When diffusion of the As interstitial or interstitialcy along the Σ19 (331)[1-10] symmetric tilt grain boundary in diamond-cubic Si (charge 0) is calculated with DFT-r2SCAN (remark: not checked against measurements), the ΔE_seg (reference: same defect in bulk Si, < 0 favors segregation) is -2.00 eV.